Simulation summary

orthorhombic (oIII, Pca2_1) HfO2 with 1.56% of its oxygen sites left vacant without charge compensation, (111) film at +2% biaxial strain, Hf32O63 cell by r2SCAN+rVV10 → effective coordination number (ECN) of Hf 6.6, average bond length l_av of Hf 2.140 Å, effective coordination number (ECN) of O 3.4, average bond length l_av of O 2.140 Å
orthorhombic Pca2₁ Hf0.5Zr0.5O2, (101) film at -2% biaxial strain, one quasi-random Hf16Zr16O64 cell by r2SCAN+rVV10 → effective coordination number (ECN) of Hf 6.8, average bond length l_av of Hf 2.119 Å, effective coordination number (ECN) of Zr 6.8, average bond length l_av of Zr 2.131 Å, effective coordination number (ECN) of O 3.4, average bond length l_av of O 2.123 Å